Relaxed structures from a DFT study of CHCHCH adsorbed on Al-terminated NiAl(100)

They can include metastable forms and reference structures, such as a clean host or a free molecule. Learned potentials proposed many of the starting structures, and made any amorphous part.

A slab (Al48C3H3Ni36), relaxed in rev-vdW-DF2 with the first 48 atoms held:
90
Lattice="10.3862 0 0 -3.9947 9.5872 0 0 0 25" pbc="T T F"
Al 1.997 0.4 6
Al 5.992 1.198 6
Al -0.399 1.997 6
Al 3.595 2.796 6
Al 7.59 3.595 6
Al 1.198 4.394 6
Al 5.193 5.193 6
Al -1.198 5.992 6
Al 2.796 6.791 6
Al 6.791 7.59 6
Al 0.399 8.389 6
Al 4.394 9.188 6
Ni 0 0 7.44
Ni 3.995 0.799 7.44
Ni 7.989 1.598 7.44
Ni 1.598 2.397 7.44
Ni 5.593 3.196 7.44
Ni -0.799 3.995 7.44
Ni 3.196 4.794 7.44
Ni 7.19 5.593 7.44
Ni 0.799 6.392 7.44
Ni 4.794 7.19 7.44
Ni -1.598 7.989 7.44
Ni 2.397 8.788 7.44
Al 1.997 0.4 8.881
Al 5.992 1.198 8.881
Al -0.399 1.997 8.881
Al 3.595 2.796 8.881
Al 7.59 3.595 8.881
Al 1.198 4.394 8.881
Al 5.193 5.193 8.881
Al -1.198 5.992 8.881
Al 2.796 6.791 8.881
Al 6.791 7.59 8.881
Al 0.399 8.389 8.881
Al 4.394 9.188 8.881
Ni 0 0 10.321
Ni 3.995 0.799 10.321
Ni 7.989 1.598 10.321
Ni 1.598 2.397 10.321
Ni 5.593 3.196 10.321
Ni -0.799 3.995 10.321
Ni 3.196 4.794 10.321
Ni 7.19 5.593 10.321
Ni 0.799 6.392 10.321
Ni 4.794 7.19 10.321
Ni -1.598 7.989 10.321
Ni 2.397 8.788 10.321
Al 2.007 0.382 11.768
Al 6.033 1.201 11.775
Al -0.42 1.999 11.768
Al 3.615 2.795 11.77
Al 7.549 3.593 11.775
Al 1.189 4.412 11.77
Al 5.15 5.168 11.782
Al -1.212 6.031 11.775
Al 2.79 6.741 11.782
Al 6.798 7.639 11.782
Al 0.414 8.35 11.775
Al 4.437 9.213 11.782
Ni 1.597 2.396 13.077
Ni 4.05 0.764 13.154
Ni -0.853 4.032 13.154
Ni 7.108 5.647 13.155
Ni 4.793 7.19 13.225
Ni 2.479 8.733 13.155
Ni 8.026 1.651 13.349
Ni -1.563 8.044 13.349
Ni 0.081 0.121 13.392
Ni 5.554 3.142 13.351
Ni 3.115 4.673 13.393
Ni 0.764 6.336 13.351
Al 6.023 1.108 14.612
Al 7.559 3.686 14.611
Al 5.165 5.195 14.61
Al -1.294 5.986 14.612
Al 2.808 6.766 14.61
Al 6.78 7.616 14.61
Al 0.495 8.396 14.611
Al 4.423 9.188 14.61
Al 2.096 0.472 14.676
Al -0.37 2.116 14.676
Al 3.568 2.681 14.686
Al 1.102 4.325 14.686
C 2.659 1.697 16.256
C 0.544 3.108 16.256
C 1.577 2.365 16.882
H 3.344 1.206 16.962
H -0.174 3.551 16.962
H 1.53 2.296 17.982

A slab (Al48C3H3Ni36), relaxed in rev-vdW-DF2 with the first 48 atoms held:
90
Lattice="10.3862 0 0 -3.9947 9.5872 0 0 0 25" pbc="T T F"
Al 1.997 0.4 6
Al 5.992 1.198 6
Al -0.399 1.997 6
Al 3.595 2.796 6
Al 7.59 3.595 6
Al 1.198 4.394 6
Al 5.193 5.193 6
Al -1.198 5.992 6
Al 2.796 6.791 6
Al 6.791 7.59 6
Al 0.399 8.389 6
Al 4.394 9.188 6
Ni 0 0 7.44
Ni 3.995 0.799 7.44
Ni 7.989 1.598 7.44
Ni 1.598 2.397 7.44
Ni 5.593 3.196 7.44
Ni -0.799 3.995 7.44
Ni 3.196 4.794 7.44
Ni 7.19 5.593 7.44
Ni 0.799 6.392 7.44
Ni 4.794 7.19 7.44
Ni -1.598 7.989 7.44
Ni 2.397 8.788 7.44
Al 1.997 0.4 8.881
Al 5.992 1.198 8.881
Al -0.399 1.997 8.881
Al 3.595 2.796 8.881
Al 7.59 3.595 8.881
Al 1.198 4.394 8.881
Al 5.193 5.193 8.881
Al -1.198 5.992 8.881
Al 2.796 6.791 8.881
Al 6.791 7.59 8.881
Al 0.399 8.389 8.881
Al 4.394 9.188 8.881
Ni 0 0 10.321
Ni 3.995 0.799 10.321
Ni 7.989 1.598 10.321
Ni 1.598 2.397 10.321
Ni 5.593 3.196 10.321
Ni -0.799 3.995 10.321
Ni 3.196 4.794 10.321
Ni 7.19 5.593 10.321
Ni 0.799 6.392 10.321
Ni 4.794 7.19 10.321
Ni -1.598 7.989 10.321
Ni 2.397 8.788 10.321
Al -0.399 2.028 11.748
Al 1.221 4.373 11.75
Al 2.02 0.392 11.775
Al 5.964 1.188 11.78
Al 3.61 2.773 11.789
Al 7.585 3.636 11.769
Al 5.217 5.215 11.803
Al -1.204 5.998 11.758
Al 2.815 6.775 11.772
Al 6.763 7.585 11.784
Al 0.387 8.394 11.769
Al 4.371 9.178 11.759
Ni 0.806 6.375 13.137
Ni 10.337 0.057 13.158
Ni 7.988 1.656 13.163
Ni 1.605 2.363 13.202
Ni 5.61 3.188 13.233
Ni -1.607 7.975 13.205
Ni 2.353 8.747 13.204
Ni -0.797 4.046 13.268
Ni 3.261 4.775 13.32
Ni 7.316 5.668 13.367
Ni 4.678 7.214 13.378
Ni 4.004 0.636 13.475
Al 1.229 4.335 14.542
Al 1.907 0.374 14.626
Al 6.047 1.195 14.613
Al -0.406 2.027 14.598
Al 3.609 2.745 14.607
Al 7.595 3.593 14.619
Al 5.273 5.193 14.621
Al 6.736 7.675 14.59
Al 4.367 9.272 14.573
Al -1.073 5.994 14.728
Al 2.705 6.721 14.718
Al 0.434 8.259 14.814
C -0.591 7.062 16.322
C 1.913 7.482 16.361
H -1.477 7.39 16.884
C 0.627 7.465 16.944
H 2.636 8.067 16.948
H 0.522 7.99 17.906
